Crystal  System  Functional  Remark  Result
an O vacancy near the interface of amorphous HfO2 on amorphous Al2O3  0.1 Å into the amorphous Al2O3 from interface 1  HSE06 hybrid DFT  one site in one model; shallow levels aren't counted; probably a metastable form; a lower structure may be missing  stable charge state at the a-HfO2 VBM 2 e
missing O atom with 2 H atoms added, near the boundary of amorphous HfO2 on amorphous SiO2  distance from interface 1 into the amorphous HfO2: 0.3 Å  TASK  one site in one model; shallow levels aren't counted; the passivant doesn't stay bonded at the defect; a nearby site is lower; a lower state of another sort isn't counted  stable charge state at the a-HfO2 VBM 4 e; stable charge q with the Fermi energy at the amorphous HfO2 conduction-band edge -2 e